DFT results

Y4ZrCu (P4/mmm, No. 123) was studied in LDA, where its average DOS within approximately ±0.2 eV of the Fermi level equals 1.140 states/eV per atom.

SnGe4C (P3m1, No. 156) was studied in r2SCAN, where its V/N equals 21 A^3/atom.

Within PBEsol, BaGaAlSe4 (P4/nbm, No. 125) is found to have a ΔH_f of -1.2 eV atom⁻¹.

Ir2AgZn3 (Cmmm, No. 65) was studied in HSE06, where its V/N equals 14 A^3/atom.

CsCu3Se2 (P-3m1, No. 164) was studied in PBEsol, where its elastic Debye temperature θ_D equals 154.8 K.

Within PBEsol+SOC, MgZrNi2 (Fm-3m) (+0.75% shear strain between [001] and [110]) is found to have an average DOS within approximately ±0.2 eV of the Fermi level of 0.715 states/eV per atom and an average Fermi velocity of 4.483 10⁵ m/s.

SrLaAg2P2 (P-3m1, No. 164) was studied in r2SCAN, where its ρ_calc equals 6.072 g/cc, its avg. NN distance r_NN equals 2.761 angstrom, its lattice constant a equals 4.352 angstrom, its unit-cell parameter c equals 8.407 angstrom and its ⟨d⟩ from the Ag site to its 3 NNs equals 2.513 angstrom.

CaPbSe2 (P4/mmm, No. 123) was studied in RPA@r²SCAN, where its ΔH_f equals -1.4 eV atom⁻¹.

WPd3 (I4/mmm, No. 139) (at 2.5 GPa) was studied in LDA, where its average DOS within approximately ±0.2 eV of the Fermi level equals 0.663 states/eV per atom and its average Fermi velocity equals 3.909 10⁵ m/s.

CrAl (Pm-3m, No. 221) was studied in PBEsol+DMFT (remark: not the ground state), where its largest screened d-shell local moment in the paramagnetic phase equals 2.806 μB and its largest instantaneous d-electron local moment equals 3.216 μB.

Within HLE17, RbSnH (P21/m, No. 11) is found to have an average electron effective mass of 0.20 m0.

Within WC, Ca2LaNbO6 (I4/m, No. 87) (remark: doubtful) is found to have a hole eff. mass (directional harmonic avg.) of 1.637 m0.

Within PBEsol, HfZrCdAg (P4mm, No. 99) is found to have a bulk modulus B of 105 GPa.

TiZnB (P-3m1, No. 164) was studied in HISS, where its theoretical band gap equals 0.0 eV.

Within r2SCAN, BaPtAlIn (Cm) (remark: doubtful) is found to have an average DOS within approximately ±0.4 eV of the Fermi level of 0.574 states/eV per atom.

AgCuAlTe3 (P1) (on the lattice of AgMnAlTe3) was studied in r2SCAN, where its average DOS within approximately ±0.4 eV of the Fermi level equals 0.540 states/eV per atom and its highest zone-center phonon frequency of the computed cell equals 288.4 cm-1.

Within HSE06, Mg2Pt3Si (R-3m) (remark: doubtful: it includes the strain energy of another functional's geometry) is found to have a ΔH_f of -1.0 eV atom⁻¹.

RbK3Zn2As2H2 (Pm, No. 6) (-1.2% uniaxial strain along [001]) was studied in r2SCAN, where its theoretical band gap equals 2.0 eV.

Within HISS, CuRh2Zn (I-4m2) is found to have an average DOS within approximately ±0.2 eV of the Fermi level of 0.291 states/eV per atom, a spin polarization near the Fermi level of 3.69 % and a maximum local spin moment of 0.837 μB.

Within PET-OMAD-S (machine-learned potential), Mg5SeTe4 (I-4m2, No. 119) (-1% biaxial strain in the (001) plane) is found to have a V/N of 32 A^3/atom.

cubic potassium metatantalate (+1% uniaxial strain along [111]) was studied in rev-vdW-DF2, where its energy relative to the unstrained structure equals 1.353 meV/atom and its applied uniaxial stress (σ > 0 for tension) equals 2.676 GPa.

AuPbAs (P3m1, No. 156) was studied in TM, where its V/N equals 23 A^3/atom.

Within MACE-MPA-0 (machine-learned potential), WSi2C3 (P63mc, No. 186) is found to have a V/N of 11 A^3/atom.

Within AFQMC, rocksalt silver monoiodide is found to have an energy of cohesion of 2.453 eV atom⁻¹. Measurements on AgI (phase not stated) find a cohesive energy of 109 kcal/mol (four-coordinate structure).

Within r2SCAN, Ta2Ge (I4/mmm, No. 139) is found to have a ρ_calc of 14.16 g/cc, an avg. NN distance r_NN of 2.813 angstrom, a lattice constant a of 3.423 angstrom, a unit-cell parameter c of 8.700 angstrom and a ⟨d⟩ from the Ta site to its 10 NNs of 2.839 angstrom.

Within PET-MAD-S 1.6 (machine-learned potential), LaY2Cd3 (P-3m1, No. 164) is found to have a bulk modulus B of 57 GPa.

KRhTe2 (R-3m) was studied in r2SCAN, where its ΔH_f equals -0.7 eV atom⁻¹.

Within DD-RSH-CAM, Sb2S2Te (R3m) is found to have a theoretical band gap of 0.8 eV.

BaTi2Ir2 (I4/mmm, No. 139) was studied in LDA (VWN), where its average DOS within approximately ±0.2 eV of the Fermi level equals 1.031 states/eV per atom.

Cd5STe4 (I-4, No. 82) (+2.25% shear strain between [001] and [110]) was studied in PBEsol (remark: without LO-TO splitting), where its top zone-centre optical mode equals 256 cm-1.

Within r2SCAN, SrHfN2 (P4/nmm, No. 129) (on the lattice of BaHfN2) is found to have a static relative permittivity of 40.

Within PBEsol, Zn2SeTe (Pmn21, No. 31) is found to have a bulk modulus B of 57 GPa.